Computed values

Crystal  Case  Method  Remark  Result
InGaZnO4 quenched into the amorphous state at 270 K ps⁻¹  In atom (bonded to 5 O at 2.00 to 2.48 Å), quenched sample no. 6, free of defects  r2SCAN with semicore states  such values missed their lab check, which had only other elements; a learned potential made the glass  ¹¹⁵In nuclear quadrupole coupling constant (C_Q) 384 MHz
amorphous In-Zn oxide (In:Zn = 1:1)  In atom (with a share of the trapped electrons; neighbours O at 2.09, 2.10, 2.14 and 2.19 Å; nearest metal In at 2.95 Å; 3.92 Å from the defect) at interstitial H (charge -1; as a hydroxyl; nearest metals In at 2.6 Å, In at 2.6 Å, Zn at 2.7 Å, In at 2.7 Å and In at 2.9 Å)  r2SCAN  such values missed their lab check, which had only other elements; a learned potential made the glass; it may ionize in a larger cell; metals trap two of the electrons, and in HSE06 such forms are almost never as stable as charge +1  ¹¹⁵In nuclear quadrupole coupling constant (C_Q) 265 MHz; electric field gradient asymmetry parameter 0.77
amorphous indium-gallium oxide (1:1 In:Ga)  In atom (with a share of the trapped electrons; neighbours O at 2.07, 2.21, 2.31 and 2.58 Å; nearest metal Ga at 2.70 Å; 2.06 Å from the defect) at an O vacancy holding one H (charge -1; as H on metal; the missing O was bonded to 4 In; nearest metals In at 2.1 Å, In at 2.3 Å, In at 2.3 Å, In at 2.6 Å and Ga at 3.1 Å)  LAK on r2SCAN geometries  such values missed their lab check, which had only other elements; a learned potential made the glass; it may ionize in a larger cell; metals trap two of the electrons, and in HSE06 such forms are almost never as stable as charge +1  ¹¹⁵In nuclear quadrupole coupling constant (C_Q) -368 MHz; electric field gradient asymmetry parameter 0.07
In2O3 in the amorphous state  In atom (bonded to 6 O at 2.12 to 2.25 Å), quenched sample no. 1, free of defects  HSE06 on r2SCAN geometries  such values missed their lab check, which had only other elements; a learned potential made the glass; the sign means little, as η is near 1  ¹¹⁵In nuclear quadrupole coupling constant (C_Q) -134 MHz
amorphous In-Zn oxide (In:Zn = 2:1)  In atom (bonded to 5 O; 3.38 Å from the defect) at an O vacancy (charge +2; the missing O was bonded to 3 In and 1 Zn; nearest metals Zn at 1.9 Å, In at 2.1 Å, In at 2.4 Å, In at 2.9 Å and In at 3.3 Å)  LAK on r2SCAN geometries  such values missed their lab check, which had only other elements; a learned potential made the glass; includes a lasting rearrangement of the glass  ¹¹⁵In nuclear quadrupole coupling constant (C_Q) -196 MHz
a-InGaZnO (In:Ga:Zn = 3:1:2)  In atom (bonded to 5 O at 2.08 to 2.16 Å), quenched sample no. 1, free of defects  r2SCAN with semicore states  such values missed their lab check, which had only other elements; a learned potential made the glass  ¹¹⁵In nuclear quadrupole coupling constant (C_Q) -253 MHz
a-InGaZnO (In:Ga:Zn = 4:1:1)  In atom (bonded to 6 O; 2.44 Å from the defect) at interstitial H (charge +1; as a hydroxyl; nearest metals In at 2.4 Å, In at 2.8 Å, In at 2.8 Å, In at 2.9 Å and Ga at 3.0 Å)  HSE06 on r2SCAN geometries  such values missed their lab check, which had only other elements; a learned potential made the glass  ¹¹⁵In nuclear quadrupole coupling constant (C_Q) -230 MHz